First-principles data

[r2SCAN+SOC] Mo5Ir4Rh [P4/mmm]: density of states within about 0.4 eV of the Fermi level = 0.581 states/eV per atom
[DFT (PBEsol)] RhNi3Al4 [P4/mmm], Pt substituting for Rh, 1 in 4: density of states within about 0.4 eV of the Fermi level = 0.425 states/eV per atom
[mBEEF] tetragonal Pt₂Si, Ca atom occupying a Pt lattice site, 1 in 16: density of states within about 0.4 eV of the Fermi level = 0.403 states/eV per atom
[DFT (r2SCAN)] mitrofanovite Pt₃Te₄, Rh atom occupying a Pt lattice site (next to 3 Pt and 3 Te), 8.33% Rh: density of states within about 0.4 eV of the Fermi level = 0.337 states/eV per atom
[v2-sregTM] VGe₂ [I4/mmm], neutral B at an interstitial site, 27-atom cell: density of states within about 0.4 eV of the Fermi level = 0.414 states/eV per atom
[DFT (PBEsol)] LaCr₂P₂ [I4/mmm]: density of states within about 0.4 eV of the Fermi level = 0.947 states/eV per atom, spin polarisation near the Fermi level = 22.99 %, largest spin moment on one atom = 0.709 μB
[hybrid DFT (HSE06)] Nb₃MoCu₂Al₆ [P3m1]: density of states within about 0.4 eV of the Fermi level = 0.234 states/eV per atom
[DFT (PBEsol)] Cs₂NaVI₆ [P-3m1], neutral Na interstitial, 30-atom cell: density of states within about 0.4 eV of the Fermi level = 0.381 states/eV per atom, spin polarisation near the Fermi level = 99.92 %, net spin moment of the cell = 7 μB, largest spin moment on one atom = 2.254 μB
[rev-vdW-DF2] Pt₃Ag [I4/mmm]: density of states within about 0.4 eV of the Fermi level = 1.107 states/eV per atom
[DFT (r2SCAN)] Hf₄Zr₂CO₂ [C2/m]: density of states within about 0.4 eV of the Fermi level = 0.662 states/eV per atom, shear modulus (Hill average) = 79.17 GPa, Young's modulus (Hill average) = 206.4 GPa, energy of mixing from Zr6CO2 and Hf6CO2 in the P-31m structure = -0.883 meV/atom, Poisson's ratio (Hill average) = 0.304, longitudinal speed of sound in a polycrystal = 5.056 km/s
[DFT (PBEsol)] γ-Nb₄N₃, Y atom occupying a Nb lattice site (5-fold site), 1 in 20: density of states within about 0.4 eV of the Fermi level = 0.414 states/eV per atom
[hybrid DFT (HSE06)] Fe₃PtNi₈ [P2/m], neutral antisite Pt on the Ni sublattice (site 5 of 5), 24-atom cell: density of states within about 0.4 eV of the Fermi level = 0.284 states/eV per atom, spin polarisation near the Fermi level = -33.42 %, net spin moment of the cell = 35.12 μB, largest spin moment on one atom = 3.570 μB
[r2SCAN+SOC] Ti₂WC₂ [R3m], Mo atom occupying a W lattice site, 25% Mo: density of states within about 0.4 eV of the Fermi level = 0.295 states/eV per atom
[DFT (PBEsol)] La₂PdCu₃Al₄ [P-4m2]: density of states within about 0.4 eV of the Fermi level = 0.660 states/eV per atom
[DFT (r2SCAN)] Ti₄MnRh₃ [P4/mmm], Ru atom occupying a Rh lattice site (next to 1 Mn, 5 Rh and 8 Ti), 1 in 12 (remark: doubtful: the cells may differ in a second way, such as a distortion that only some of them made, so their differences needn't come from the stated change): density of states within about 0.4 eV of the Fermi level = 0.854 states/eV per atom
[hybrid DFT (HSE06)] Sr₄IrPd [C2/c]: density of states within about 0.4 eV of the Fermi level = 0.417 states/eV per atom